SiCO$_4$ [C2, monoclinic] (at 2.5 GPa) was studied in GGA-PBEsol, where its cell parameter a equals 8.580 Å, its unit-cell edge length b equals 5.029 Å, its length of lattice vector c equals 6.839 Å, its D$_{calc}$ equals 2.345 g/cc, its average nearest-neighbor distance equals 1.406 Å and its min. O–1NN distance equals 1.208 Å.
magnesium lanthanum scandium oxide (MgLaScO$_4$) [I4mm, tetragonal] (at 4 GPa) was studied in GGA-PBEsol, where its cell parameter a equals 3.765 Å, its length of lattice vector c equals 11.64 Å, its D$_{calc}$ equals 5.476 g/cc, its average nearest-neighbor distance equals 1.965 Å, its min. Sc–1NN distance equals 2.013 Å and its d$_{max}$ from Sc to its first coordination shell equals 2.013 Å.